monoclinic LuSbI6 (space group No. 5), +2% biaxial strain in the (001) plane, other dimensions held; TPSS; calculated minimum vertical band gap: 2.656 eV
PdPtAgGa (space group I4/mmm), +2% biaxial strain in the (001) plane; r2SCAN (remark: without LO-TO splitting); top zone-centre optical mode: 217 cm^-1